DFT results

hybrid DFT (HSE06) run on monoclinic Y6PSe3S2 (C2/m), (010) slab, 17.7 Å slab (remark: doubtful: it includes the strain energy of another functional's geometry) finished: surface formation energy = 0.98 J/m²
r2SCAN+rVV10 run on Y3Rh2NiIn3 (P-62m), (10-10) surface, 12.8 Å film (remark: doubtful: it includes the strain energy of another functional's geometry) finished: surface formation energy = 1.63 J/m²
DFT (LDA) run on monoclinic Ga6P2As3Sb (Cm), (010) slab, 6.0 Å slab (remark: doubtful: it includes the strain energy of another functional's geometry) finished: surface formation energy = 0.79 J/m²
WC run on tetragonal AuRhMg2 (P4/mmm), (110) slab, 13.7 Å slab (remark: doubtful: it includes the strain energy of another functional's geometry) finished: surface formation energy = 1.49 J/m²
DFT (r2SCAN) run on orthorhombic MgCaBa3 (Cmcm), (001) slab, 6.2 Å slab finished: surface formation energy = 0.32 J/m²
MEAM (force field) run on VPt3 (Pm-3m), (311) surface, 4.7 Å film finished: surface formation energy = 2.45 J/m²
DFT (PBEsol) run on triclinic RbCl3 (P-1), (100) slab, 22.0 Å slab (remark: doubtful: the cell may not be fully relaxed) finished: surface formation energy = 0.07 J/m²
DFT (r2SCAN) run on tetragonal SrRbCl2Br (P4/mbm), (100) slab, 3.8 Å slab finished: surface formation energy = 0.28 J/m²